Calculated properties

orthorhombic NbO6Pb2Sc (space group Amm2) by r2SCAN -> volume 14.0 Å³ per atom
α-Si3N4 (space group P31c) by LDA -> density 3.226 g/cm³, mean distance to the nearest neighbour 1.720 Å, lattice constant a 7.720 Å, lattice constant c 5.596 Å, mean distance from Si to its 4 nearest neighbours 1.728 Å [experiment: density = 3.19 g/cm³ (α), a = 7.818, c = 5.591 Å (α, single crystal, X-ray diffraction)]
SnSi3C2Ge2 (space group P3m1) by PBE -> bulk modulus 92 GPa
LaY (space group P-6m2), (11-20) surface, 5.4 Å film by SevenNet-l3i5 (machine-learned potential) -> surface energy 0.54 J/m²
CdHgSeTe (space group P3m1), (11-20) surface, 4.5 Å film by HSEsol -> calculated smallest direct gap 2.543 eV
rutile VO2 (space group P42/mnm), (100) surface, 9.1 Å film by PBEsol -> surface energy 0.70 J/m²
cubic AlMn2Nb (space group Fm-3m), neutral vacant manganese site, 32-atom cell by PBE -> mean outward shift of the defect site's first shell of neighbours -0.064 Å, largest shift of a host atom 0.094 Å
rhombohedral OSSr2(11-20) surface (space group R-3m), 4.0 Å film by PBE -> mean distance to the nearest neighbour 2.452 Å, distance between the film's outermost nuclei 2.508 Å, shortest distance between two atoms 2.313 Å
monoclinic ordered Ba0.5Sr0.5Cd2P2 (space group C2/m) by PBE (remark: doubtful) -> mean electron mass 0.11 electron masses
monoclinic GeN2OSi (space group P21) by HSEsol -> calculated band gap 5.39 eV
hexagonal ordered Ge1.5Sn1.5N4 (space group P-6) by PET-MAD-S 1.6 (machine-learned potential) -> volume 14.3 Å³ per atom
As4S3Se3 (space group Cm), sheet, 2 layers by PBEsol+D3(BJ) (remark: doubtful) -> electron affinity 4.56 eV
HfZrO4 (space group P21), (001) surface, 10.5 Å film by LAK -> calculated smallest direct gap 2.546 eV
monoclinic Si4TiV(010) surface (space group P21/m), 3.6 Å film by r2SCAN (remark: doubtful: it includes the strain energy of another functional's geometry) -> surface energy 1.69 J/m²
monoclinic ordered Hf0.5Ti0.5O2 (space group C2/m) by PBE -> shortest distance between two atoms 1.751 Å
α-molybdenum trichloride, sulfur on the chlorine site (site 1 of 2), 1 in 24 by rVV10 -> lattice constant a 6.141 Å, lattice constant b 9.861 Å, lattice constant c 6.285 Å, mean distance from the doped site to its 2 nearest neighbours 2.274 Å, change in volume per atom -0.197 %
triclinic B4CuIr4Pd2Zn (space group P1) by PET-MAD-S 1.6 (machine-learned potential) -> energy of formation -0.34 eV per atom
orthorhombic zirconium cobalt hydride(100) surface (space group Cmcm), 5.3 Å film by PBE -> work function 3.63 eV
tetragonal AlCu2Mo(110) surface (space group P4/mmm), 3.9 Å film by PET-OMAD-S (machine-learned potential) -> surface energy 1.66 J/m²
W2SeTe3 (space group C2/m), sheet, 1 layer by PBEsol (remark: doubtful: it includes the strain energy of another functional's geometry) -> energy of formation -0.07 eV per atom
orthorhombic N2Na3O6P(010) surface (space group Imm2), 5.2 Å film by SevenNet-l3i5 (machine-learned potential) -> surface energy 0.26 J/m²
tetragonal chromium niobate (space group I-4m2), nitrogen on the oxygen site (next to 1 Cr and 2 Nb), 25% N by r2SCAN (remark: doubtful) -> density of states within about 0.4 eV of the Fermi level 0.165 states/eV per atom
orthorhombic ordered Zr0.5Ti0.5O2(100) surface (space group Pmma), 5.8 Å film by r2SCAN -> surface energy 0.93 J/m²
orthorhombic BiCu2S4Sb (space group Pmn21) by PBEsol -> mean distance from Sb to its 3 nearest neighbours 2.563 Å